Calculated properties

Formula	Space group	Case	Functional	Remark	Result
ordered MgSe0.75Te0.25	No. 156	under uniaxial strain of +1.6% in the [1-100] direction, other dimensions fixed	GGA-PBEsol	-	mean distance to the nearest neighbour 2.606 Å; shortest distance from Mg to its first shell of neighbours 2.584 Å; longest distance from Mg to its first shell of neighbours 2.810 Å
HfSiC2	No. 160	-	PET-OMat-S (machine-learned potential)	-	shear modulus (Hill average) 54.24 GPa; Young's modulus (Hill average) 146.2 GPa; elastic constant C11 272.6 GPa; elastic constant C12 87.65 GPa; elastic constant C13 94.74 GPa; elastic constant C33 343.0 GPa
ZrSn2S6	No. 164	P = 3 GPa	HSE	-	calculated smallest direct gap 2.123 eV
CeLaFe2Ge2	No. 99	with the lattice vectors of CeLaFe2Si2	MS2	doubtful	density of states within about 0.2 eV of the Fermi level 0.718 states/eV per atom
SnSi2O6	No. 5	with the lattice vectors of TiSi2O6	PBE+SOC	-	mean electron effective mass 0.63 electron masses
Fe3NiB2	No. 63	-	r²SCAN	-	calculated band gap 0.00 eV
Na3Li2CoO4	No. 31	-	r²SCAN	-	net magnetic moment 0.00 μB per atom
In3SbTe6	R3m	-	rev-vdW-DF2	-	volume 31.4 Å³ per atom
H	No. 65	-	LDA	doubtful: it includes the strain energy of another functional's geometry	energy relative to the I4/mmm structure 10.06 meV/atom
MgZn2O3	Cm	+2.4% biaxial strain in the (100) plane, other dimensions held	GGA-PBEsol	-	mean distance to the nearest neighbour 2.001 Å; shortest distance from Zn to its first shell of neighbours 1.995 Å; longest distance from Zn to its first shell of neighbours 2.018 Å
Cu2ZnSnSe4	I-42m	-0.8% uniaxial strain along [100]	r²SCAN	-	energy relative to the unstrained cell 0.215 meV/atom; uniaxial stress, positive in tension -0.346 GPa
ZnHfO3	No. 161	-	MACE-MPA-0 (machine-learned potential)	doubtful	bulk modulus 187 GPa